We ran r²SCAN on CsBi2F7 (Fm-3m) and found that its formation energy is -2.4 eV/atom.

When FeRu3 (P6_3/mmc) is calculated with r²SCAN, the formation energy is 0.1 eV/atom.

When CsNiI3 (Pm-3m) is calculated with r²SCAN+U, the formation energy is -0.8 eV/atom.

When NaAgPdBr6 (R3) is calculated with r²SCAN+rVV10, the formation energy is -0.7 eV/atom.